Computed values

Compound  Space group  System  Method  Remark  Lowest Γ-point phonon frequency excluding acoustic modes (imaginary reported as negative) [cm^-1]
gamma-ZrH  P4$_2$/mmc, no. 131  at 6 GPa  PBE  -  147.5
Hf$_2$Zr$_2$C$_3$N  R$\bar{3}$m, no. 166  -  PET-OMat-S (machine-learned potential)  -  103.1
Cd$_2$SSe  P4/mmm, no. 123  -  PET-OMat-S (machine-learned potential)  -  30.96
In$_2$PAs  P$\bar{4}$m2, no. 115  ε$_{biax}$ = +2% in the (100) plane  PET-OMat-S (machine-learned potential)  -  60.52
Rb$_2$Ba$_3$Sr$_3$  R3m, no. 160  -  SevenNet-0 (machine-learned potential)  -  39.02
WMoS$_2$Se$_2$  P3m1, no. 156  ε$_{biax}$ = -2% in the (0001) plane  PBE+D3(BJ)  -  19.97
B8 AlAs  -  -  GFN1-xTB (tight binding)  doubtful: it relaxed to a cell whose proportions differ from the given one's by over 8%  113.7
V$_2$N  P4$_2$/mnm, no. 136  -  MACE-MPA-0 (machine-learned potential)  -  31.97
Bi$_2$In$_2$Se$_3$Te$_3$  Cm, no. 8  -  PET-OMat-S+D3(BJ) (machine-learned potential)  -  -51.01
SrPbH$_4$  P4/nmm, no. 129  -  PET-MAD-S 1.6+D3(BJ) (machine-learned potential)  -  -282.5
K5CuSe3  P-62m  -  PBEsol  -  37.26
Li2ScInO4  I-4m2  -  SevenNet-l3i5 (machine-learned potential)  -  106.4